Simulation summary

1. ZnSiN2 [P3m1]: WC orientationally averaged effective hole mass (harmonic average) 0.612 mₑ
2. Zn6S2Se3Te [Cm], -3.6% uniaxial strain along [010]: PBEsol d$_{max}$ from S to its first coordination shell 2.338 Å, strain averaged over the two transverse directions 1.062 %
3. HgZnS$_2$ (mercury zinc sulfide) [P3m1], uniaxial strain ∥ [11$\bar{2}$0]: +3%, transverse dimensions constant: SevenNet-l3i5 (machine-learned potential) strain energy 4.881 meV/atom, uniaxial stress σ (positive in tension) 2.166 GPa
4. Bi$_2$FeAlO$_6$ (bismuth iron aluminum oxide) [R3]: vdW-DF-cx (remark: not the ground state; doubtful) m$_e$* 4.53 mₑ
5. CdHgCl4 [C2/m]: r2SCAN+D3(BJ) bulk modulus B 22 GPa
6. SbAl2PAs2 [Cm]: PBE (remark: without LO-TO splitting) highest phonon wavenumber at q = 0 (without LO–TO splitting) 406 cm⁻¹
7. SrFeF$_4$ (strontium iron fluoride) [Cmc2$_1$]: PBE+U a-axis lattice constant 4.026 Å, cell parameter along the b axis 15.23 Å, c-axis length 5.852 Å
8. CuO6Pb2Te [I4/m]: HSE06 maximum site-projected spin moment 0.769 Bohr magnetons